compound & space group & method & result \\
\hline
tetragonal Co$_4$Ni$_{15}$Al & P4/mmm & DFT (r2SCAN) & d$_{NN}$(Co–Ni) 2.46 angstrom; d$_{NN}$(Ni–Al) 2.47 angstrom \\
orthorhombic YAuAl$_4$ & Cmcm & DFT (r2SCAN) & d$_{NN}$(Au–Al) 2.52 angstrom; closest Al–Al contact distance 2.68 angstrom; d$_{NN}$(Y–Al) 2.89 angstrom \\
Ni9GaAl2 & P4/mmm & DFT (r2SCAN) & d$_{NN}$(Ni–Al) 2.49 angstrom; closest Ni–Ni contact distance 2.49 angstrom; d$_{NN}$(Ni–Ga) 2.50 angstrom \\
Cs3Hg2CdF9 & P-3m1 & DFT (r2SCAN) & d$_{NN}$(Cd–F) 2.22 angstrom; d$_{NN}$(Hg–F) 2.30 angstrom; d$_{NN}$(Cs–F) 3.20 angstrom \\
orthorhombic WRh$_2$Cu & Pmmn & DFT (r2SCAN) & d$_{NN}$(W–Rh) 2.60 angstrom; d$_{NN}$(Rh–Cu) 2.64 angstrom \\
Nb3GaC & Cmcm & DFT (r2SCAN) & d$_{NN}$(Nb–C) 2.17 angstrom; d$_{NN}$(Nb–Ga) 2.65 angstrom \\
hexagonal Sc$_3$PdAl$_3$Ge$_2$ & P$\bar{6}$2m & DFT (r2SCAN) & d$_{NN}$(Pd–Al) 2.59 angstrom; d$_{NN}$(Al–Ge) 2.60 angstrom; d$_{NN}$(Sc–Pd) 2.79 angstrom \\
monoclinic LaCoAsO$_6$ & C2 & r2SCAN+U & d$_{NN}$(As–O) 1.82 angstrom; d$_{NN}$(Co–O) 1.83 angstrom; d$_{NN}$(La–O) 2.42 angstrom \\